## short-circuited W(110)/Pca2_1-HfO2(001)/W(110) heterostructure, 8 cation planes thick, bcc W strained to fit the film, abrupt single-domain model, polarization counted from cubic fluorite, with 1/2 O added for each outermost cation at its top interface, polarized toward the top interface
r2SCAN+rVV10 results
remark: not checked against measurements
polarisation along the film normal at mid-thickness as a proportion of its bulk value: 104 %

## Pca2_1 Hf0.5Zr0.5O2(001) ferroelectric capacitor with RuAl(110) top and bottom electrodes in short circuit, 8 cation planes thick, ordered alloy, CsCl-type RuAl strained to fit the film, abrupt single-domain model, polarization counted from cubic fluorite, with 1/2 O removed and 1/2 N added for each outermost cation at its top interface, polarized toward the top interface
r2SCAN+rVV10 results
remark: not checked against measurements
polarisation along the film normal at mid-thickness as a proportion of its bulk value: 100 %

## a shorted capacitor of wurtzite Al0.86Sc0.14N (0001) between N-ended WN(0001) electrodes, 8 cation planes thick, ordered alloy with zigzag chains of the rarer cation, NiAs-type WN strained to fit the film, abrupt single-domain model
r2SCAN+rVV10 results
remark: not checked against measurements; an electrode reconstructed
polarisation along the film normal at mid-thickness as a proportion of its bulk value: 101 %

## (0001)-oriented wurtzite Ga0.67Sc0.33N between shorted (110)-oriented tungsten electrodes, thickness 8 cation planes, ordered alloy, minority cation in zigzag chains, electrode bcc W strained to match the film, single polar domain
r2SCAN+rVV10 results
remark: not checked against measurements; an interface reacted
polarisation along the film normal at mid-thickness as a proportion of its bulk value: 102 %